Computed values

According to DFT-r2SCAN, the Sn_{Hf}-Ti_{Hf} associate in monoclinic HfO₂ (P2₁/c) (net charge 0 e) (remark: such values missed their lab check) has an initial-state O 1s core-level binding energy shift relative to the pristine crystal for an atom 3.1 Å from the defect center of 0.19 eV, an initial-state O 1s core-level binding-energy shift relative to the perfect crystal (single atom 3.3 Å from the defect center, lower value of the 2 inequivalent sites at that distance) of 0.02 eV, an O 1s BE(defective) − BE(pristine), initial state only, single atom, higher-valued of 2 kinds of site at 3.3 Å from the defect centre of 0.24 eV, an initial-state O 1s core-level binding energy shift relative to the pristine crystal for an atom 3.8 Å from the defect center of -0.03 eV and an initial-state O 1s core-level binding energy shift relative to the pristine crystal for an atom 4.0 Å from the defect center of -0.26 eV.
According to DFT-r2SCAN, the W_{Hf}-Y_{Hf} associate in HfO₄Zr (Pc) (polar orthorhombic, layer-by-layer Hf/Zr ordering on (001), defect charge +1) (remark: such values missed their lab check) has an initial-state O 1s core-level binding energy shift relative to the pristine crystal for an atom 3.0 Å from the defect center of -0.02 eV, an initial-state O 1s core-level binding energy shift relative to the pristine crystal for an atom 3.1 Å from the defect center of -0.05 eV, an initial-state O 1s core-level binding energy shift relative to the pristine crystal for an atom 3.2 Å from the defect center of 0.70 eV, an initial-state O 1s core-level binding energy shift relative to the pristine crystal for an atom 3.7 Å from the defect center of 1.05 eV, an initial-state O 1s core-level binding energy shift relative to the pristine crystal for an atom 3.8 Å from the defect center of 0.14 eV and an initial-state O 1s core-level binding-energy shift relative to the perfect crystal (single atom 3.9 Å from the defect center, lower value of the 2 inequivalent sites at that distance) of -0.10 eV.
According to DFT-r2SCAN, the Nb_{Zr}-V_{O} associate in monoclinic O₂Zr (P2₁/c) (charge state +1, at the O site coordinated by 3 Zr at 2.05–2.16 Å) (remark: such values missed their lab check) has an initial-state O 1s core-level binding-energy shift relative to the perfect crystal (single atom 2.0 Å from the defect center, lower value of the 2 inequivalent sites at that distance) of 0.64 eV, an O 1s BE(defective) − BE(pristine), initial state only, single atom, higher-valued of 2 kinds of site at 2.0 Å from the defect centre of 0.72 eV, an initial-state O 1s core-level binding energy shift relative to the pristine crystal for an atom 2.1 Å from the defect center of 0.93 eV, an initial-state O 1s core-level binding energy shift relative to the pristine crystal for an atom 2.4 Å from the defect center of 0.13 eV, an initial-state O 1s core-level binding energy shift relative to the pristine crystal, averaged over 2 atoms at 3.1 Å from the defect center (lower value of 2 inequivalent site types at that distance) of 0.22 eV and an O 1s BE(defective) − BE(pristine), initial state only, single atom, higher-valued of 2 kinds of site at 3.1 Å from the defect centre of 0.36 eV.